{"compound": "indium phosphide (InP)", "space_group": "F-43m", "system": "sulfur on the phosphorus sublattice at the P-core 90° Shockley partial dislocation, Burgers vector 1/6⟨112⟩, line along ⟨110⟩, glide plane (111), core structure: glide set, with the double-period reconstruction, one defect per 16.7 Å of line", "method": "HSE06 on r²SCAN geometries", "remark": "not checked against measurements; includes the potential of a charged line, which depends on the cell", "charge transition level ε(+1/-1) at the dislocation core, relative to the bulk VBM [eV]": 0.79}
{"compound": "Si", "space_group": "Fd-3m", "system": "interstitial K at the perfect 60° dislocation, Burgers vector 1/2⟨110⟩, line along ⟨110⟩, glide plane (111), core structure: glide set, with a 5/7 ring and its core atoms paired along the line, one defect per 15.4 Å of line", "method": "DFT (r2SCAN)", "remark": "not checked against measurements", "charge transition level ε(+1/-1) in the bulk, relative to the VBM [eV]": 0.56}
{"compound": "aluminum nitride (AlN)", "space_group": "P6₃mc", "system": "Ca substituting for Al at a c-type threading screw dislocation (TSD), [0001] Burgers vector, [0001] line, energetically preferred core among those found, defect–defect distance along the line 10.0 Å", "method": "DFT (r2SCAN)", "remark": "not checked against measurements", "charge transition level ε(0/-1) at the dislocation core, relative to the bulk VBM [eV]": 1.59, "charge transition level ε(+1/0) in the bulk, relative to the VBM [eV]": 0.11, "charge transition level ε(0/-1) in the bulk, relative to the VBM [eV]": 0.57}
{"compound": "aluminum antimonide (AlSb)", "space_group": "F-43m", "system": "oxygen on the antimony sublattice at the Al-core 90° Shockley partial dislocation, Burgers vector 1/6⟨112⟩, line along ⟨110⟩, glide plane (111), core structure: glide set, with the double-period reconstruction, one defect per 17.5 Å of line", "method": "DFT (r2SCAN)", "remark": "not checked against measurements", "charge transition level ε(+1/-1) in the bulk, relative to the VBM [eV]": 0.53}
{"compound": "gallium arsenide (GaAs)", "space_group": "F-43m", "system": "tin on the gallium sublattice at the As-core 90° Shockley partial dislocation, Burgers vector 1/6⟨112⟩, line along ⟨110⟩, glide plane (111), core structure: glide set, with the double-period reconstruction, one defect per 16.0 Å of line", "method": "HSE06 on r²SCAN geometries", "remark": "not checked against measurements; includes the potential of a charged line, which depends on the cell", "charge transition level ε(+1/-1) at the dislocation core, relative to the bulk VBM [eV]": 0.66, "charge transition level ε(-1/-2) at the dislocation core, relative to the bulk VBM [eV]": 0.68, "charge transition level ε(-2/-3) at the dislocation core, relative to the bulk VBM [eV]": 0.92}
{"compound": "SiC", "space_group": "P63mc", "system": "Ta on Si's site at the threading edge (a-type) dislocation, 4H polytype, Burgers vector 1/3⟨11-20⟩, line along [0001], glide plane (1-100), lowest core structure found, one defect per 10.1 Å of line", "method": "DFT (r2SCAN)", "remark": "not checked against measurements", "charge transition level ε(+1/0) at the dislocation core, relative to the bulk VBM [eV]": 0.85, "charge transition level ε(+1/0) in the bulk, relative to the VBM [eV]": 2.17}
{"compound": "boron phosphide (BP)", "space_group": "F-43m", "system": "gallium on the phosphorus sublattice at the P-core 30° Shockley partial dislocation, Burgers vector 1/6⟨112⟩, line along ⟨110⟩, glide plane (111), core structure: glide set, with its core atoms paired along the line, one defect per 12.8 Å of line", "method": "DFT (r2SCAN)", "remark": "not checked against measurements", "charge transition level ε(+1/0) in the bulk, relative to the VBM [eV]": 0.01, "charge transition level ε(0/-1) in the bulk, relative to the VBM [eV]": 0.40, "charge transition level ε(-1/-2) in the bulk, relative to the VBM [eV]": 1.00}
{"compound": "gallium antimonide (GaSb)", "space_group": "F-43m", "system": "magnesium on the gallium sublattice at the Ga-core 30° Shockley partial dislocation, Burgers vector 1/6⟨112⟩, line along ⟨110⟩, glide plane (111), core structure: glide set, with its core atoms paired along the line, one defect per 17.3 Å of line", "method": "HSE06 on r²SCAN geometries", "remark": "not checked against measurements; includes the potential of a charged line, which depends on the cell; an electronic state is unsure", "charge transition level ε(+1/-1) at the dislocation core, relative to the bulk VBM [eV]": 0.18}
{"compound": "zinc sulfide (ZnS)", "space_group": "F-43m", "system": "copper on the zinc sublattice at the S-core 30° Shockley partial dislocation, Burgers vector 1/6⟨112⟩, line along ⟨110⟩, glide plane (111), core structure: glide set, unreconstructed, one defect per 15.2 Å of line", "method": "HSE06 on r²SCAN geometries", "remark": "not checked against measurements; includes the potential of a charged line, which depends on the cell", "charge transition level ε(+1/-1) at the dislocation core, relative to the bulk VBM [eV]": 1.84}
{"compound": "ZnO", "space_group": "P63mc", "system": "N on O's site at the threading edge (a-type) dislocation, Burgers vector 1/3⟨11-20⟩, line along [0001], glide plane (1-100), core structure: 8 ring, one defect per 10.4 Å of line", "method": "DFT (r2SCAN)", "remark": "not checked against measurements", "charge transition level ε(+1/0) at the dislocation core, relative to the bulk VBM [eV]": 0.23, "charge transition level ε(0/-1) at the dislocation core, relative to the bulk VBM [eV]": 0.33, "charge transition level ε(0/-1) in the bulk, relative to the VBM [eV]": 0.63}
{"compound": "aluminum arsenide (AlAs)", "space_group": "F-43m", "system": "silicon on the arsenic sublattice at the Al-core 90° Shockley partial dislocation, Burgers vector 1/6⟨112⟩, line along ⟨110⟩, glide plane (111), core structure: glide set, with the double-period reconstruction, one defect per 16.1 Å of line", "method": "DFT (r2SCAN)", "remark": "not checked against measurements", "charge transition level ε(0/-1) in the bulk, relative to the VBM [eV]": 0.19}